Simulation summary

r2SCAN molecular dynamics gives the Si primary knock-on atom (PKA) in Si (Fd3̄m) (PKA bonded to 4 Si, 144-atom supercell, T = 0 K, recoil about 3° off [110] and 37° from the direction to a bonded neighbor, impact parameter 0.2 Å with the Si atom 3.8 Å ahead) (remark: not checked against measurements; may be too low, as the damage wasn't relaxed) an Ed (any lasting lattice damage) of 13.7 eV and a threshold displacement energy for Frenkel pair formation (not necessarily involving the struck atom) of 13.7 eV. r2SCAN molecular dynamics predicts that a recoiling N atom in Si3N4 (β-Si3N4 structure, on a threefold axis, bonded to 3 Si, 182-atom cell at 0 K, kicked along [-0.81 1 -0.19 -0.42], 18° from pointing at a bonded neighbour, on a line that passes 0.6 Å from the Si atom 1.6 Å ahead) (remark: not checked against measurements) has an Ed (any lasting lattice damage) of 31.1 eV and a threshold displacement energy for Frenkel pair formation (not necessarily involving the struck atom) of 31.1 eV. PBEsol molecular dynamics gives the Mg primary knock-on atom (PKA) in MgO (Fm3̄m) (struck atom bonded to 6 O, 184 atoms per cell, 0 K, momentum transfer along [-0.1 0.11 -1], 8° off the direction to a bonded atom, O lying 2.1 Å downrange at a lateral offset of 0.3 Å) (remark: the same calculation in r2SCAN missed its lab check in oxides) an Ed (any lasting lattice damage) of 77.5 eV. r2SCAN molecular dynamics predicts that the Si primary knock-on atom (PKA) in SiC (P6₃mc) (4H polytype, PKA on one of the inequivalent sites with 4 C nearest neighbors, 192-atom supercell at 0 K, recoil along [1 -0.01 -0.99 -0.23], 4° from the direction to a bonded neighbor, impact parameter 0.1 Å with the C atom 1.9 Å ahead) (remark: not checked against measurements) has an Ed (any lasting lattice damage) of 19.7 eV and a threshold displacement energy for Frenkel pair formation (not necessarily involving the struck atom) of 19.7 eV.